Computed values

Task: estimate the DFT-r2SCAN result for Br trapped at a vacancy of Cu in CuAl2 in I4/mcm (Br next to 6 Al and 2 Cu, one Al atom moved from its own site to a site of Cu).
Answer: Br vibrational energy ħω (lowest of three modes, frozen host lattice) 14 meV, intermediate ħω of the three localized Br modes in a rigid host lattice 16 meV and energy of the highest of the three local vibrational modes of Br in a frozen host lattice 18 meV